Simulation summary

At the DFT-PBEsol level, galena (PbS) in Fm-3m (at 3 GPa) shows a polycrystalline longitudinal sound velocity of 3.844 km s⁻¹, a transverse wave speed cT in a polycrystalline solid of 2.084 km s⁻¹ and a θD from the mean sound velocity of 238.2 K. Experimentally, PbS (Fm-3m) at ambient pressure has a transverse speed of sound of 1900 m/s (300 K, ultrasonic pulse-echo). Experimentally, PbS (cubic, Fm-3m) at ambient pressure has a Debye temperature of 227 K (single crystal). Experimentally, PbS (galena, Fm-3m) at ambient pressure has a longitudinal speed of sound of 3.77 km/s.
According to DFT (r2SCAN), L12 lanthanum tristannide in Pm-3m (remark: doubtful) has a density of states within about 0.2 eV of the Fermi energy of 0.556 states/eV per atom and a mean Fermi speed of 6.626 10⁵ m/s.
At the DFT-PBEsol level, NiCoSi2 in P4/mmm shows a volume of 10.7 Å³/atom.
According to DFT (LDA), Ba in Im-3m (at 3 GPa) has a density of states within about 0.2 eV of the Fermi energy of 1.236 states/eV per atom, a mean Fermi speed of 4.353 10⁵ m/s, a shear modulus (VRH average) of 8.56 GPa, an E_VRH of 21.99 GPa, a C11 of 21.65 GPa and a C12 of 14.74 GPa. Measurements on Ba (Im-3m) at ambient pressure find a shear modulus of 4.86 GPa, a C11 of 12.6 GPa (single crystal) and a C12 of 8 GPa (single crystal). Measurements on Ba (bcc, Im-3m) at ambient pressure find a Young's modulus of 12.4 GPa.